Simulation summary

[rev-vdW-DF2//r2SCAN+rVV10] clean TiN(100) surface, reaction C4H3S* + H2 → thiophene + H* at a full inhibitor layer of thiophene (bound by thiophene → C4H3S* + ½ H2; 3.9 per nm²), 1.78 nm² cell (remark: r2SCAN+rVV10 missed its lab check on layers' densities and losses): activation barrier from the adsorbed state = 0.63 eV, ETS − E(separated reactants) = 0.43 eV, reaction energy to the adsorbed products, relative to the separated reactants = -0.16 eV
[r2SCAN+rVV10] a-HfO2 with 6.7 F/nm², bis(cyclopentadienyl)ruthenium adsorbed, 1.19 nm² cell (remark: not checked against measurements; one patch of a glass that a learned potential made; the slab has a lower form): adsorption energy for molecular (undissociated) adsorption, negative if favourable = -1.12 eV